Q: What does r2SCAN on HSE06 geometries give for a nearest-neighbor C_N–Ga_Al pair in 2H-aluminum nitride (charge 0, spin 1/2, about C1 symmetry, nucleus: N with 4 Al at 1.89 to 1.91 Å, 3.11 Å from the atom with the most spin)?
A: The ¹⁴N quadrupole coupling constant e²qQ/h is 0.34 MHz and the spin-up minus spin-down electron count in the atom's Voronoi cell is 0.051 electrons.

Q: What does PBEsol on HSE06 geometries give for a nearest-neighbor O_N–V_N pair in c-boron nitride (charge +1, spin 1/2, about Cs symmetry, nucleus: N with 4 B at 1.54 to 1.56 Å, 2.54 Å from the atom with the most spin, mean of 2 alike) (remark: this charge is never the stable one; the sign means little, as η is near 1)?
A: The ¹⁴N quadrupole coupling constant e²qQ/h is -0.24 MHz.